DFT results

We ran r2SCAN on tetragonal ordered Sr0.5Ca0.5CrO4 (space group I-4m2) (remark: signs depend on the cell's orientation) and found that its linear electro-optic coefficient r13 is 1.02 pm/V and its linear electro-optic coefficient r51 is 0.79 pm/V.